First-principles data

Within hybrid DFT (HSE06), Li₃InAs₂ (lithium indium arsenide) (Ibam) is found to have a calculated band gap of 0.86 eV.

Within r²SCAN shifted to the HSE06 gap + spin-orbit coupling, Ba₂CaUO₆ (barium calcium uranium oxide) (C2/m) is found to have a refractive index at long wavelengths of 1.94, an electronic permittivity of 3.77, a refractive index at 589 nm of 1.98, a birefringence at long wavelengths of 0.021, a birefringence at 589 nm of 0.022 and a Abbe number of 36.

La₄Mn₃RuSi₄ (lanthanum manganese ruthenium silicide) (P-4m2) was studied in DFT (r2SCAN), where its bulk modulus equals 60 GPa.

Nb₂VRu₃ intermetallic (Pmma) was studied in DFT (r2SCAN), where its nearest neighbours (V–Ru) equals 2.52 Å and its nearest neighbours (Nb–Ru) equals 2.65 Å.

Ba2Ru2Ge2C (C2/m) was studied in DFT (r2SCAN), where its reflectance (450 nm) equals 40 %, its reflectance (550 nm) equals 38 %, its reflectance (633 nm) equals 38 % and its reflectance (650 nm) equals 38 %.

Within r²SCAN+rVV10 shifted to the HSE06 gap, Rb2ZnBr4 (P21/c) is found to have a refractive index at 589 nm (along a) of 1.75, a refractive index at 589 nm (perpendicular to the ab plane) of 1.75 and a refractive index at 589 nm (along b) of 1.76.

SrAgF₆ (strontium silver fluoride) (P-1) was studied in DFT (r2SCAN), where its largest spin moment within a sphere equals 0.37 μB.

CsCuHgCl₄ (cesium copper mercury chloride) (P2₁/m) was studied in r²SCAN+rVV10, where its nearest neighbours (Cu–Cl) equals 2.24 Å, its nearest neighbours (Hg–Cl) equals 2.42 Å and its nearest neighbours (Cs–Cl) equals 3.33 Å.

YbAuSn (Imm2) was studied in DFT (r2SCAN) (remark: metallic, and in good metals electrons carry most of the heat), where its bulk over shear modulus equals 1.94, its longitudinal sound speed equals 3.25 km/s, its transverse sound speed equals 1.80 km/s, its mean sound speed equals 2.00 km/s, its Debye temperature equals 208 K and its minimum lattice thermal conductivity equals 0.47 W/(m K).

CsCoScTe3 (Cmcm) was studied in r²SCAN+rVV10, where its nearest neighbours (Co–Te) equals 2.57 Å, its nearest neighbours (Sc–Te) equals 2.93 Å and its nearest neighbours (Cs–Te) equals 3.80 Å.

Within DFT (r2SCAN), HfTiCoNi (F-43m) is found to have a states at Fermi level with spin-orbit coupling of 0.77 per eV per atom and a cohesive energy with spin-orbit coupling of 5.31 eV/atom.

C₁₆H₁₂N₂O (P1) was studied in r²SCAN + spin-orbit coupling, where its valence spin splitting equals 0.00 meV and its conduction spin splitting equals 0.00 meV.

Within DFT (r2SCAN), La₂Zn₃Ga₅ intermetallic (Ibam) is found to have a formation energy of -0.59 eV per atom.

Within DFT (r2SCAN), Na₃Rh₂PuS₆ (sodium rhodium plutonium sulfide) (C2/m) is found to have a largest spin moment within a sphere of 4.54 μB.

LaTh₃Bi₄ intermetallic (Cmmm) was studied in r²SCAN+rVV10, where its interband ε2 (3 eV) equals 15 and its interband ε2 (5 eV) equals 12.

CsBeP (C2/m) was studied in r²SCAN+rVV10, where its distance to the next valence band equals 0.18 eV.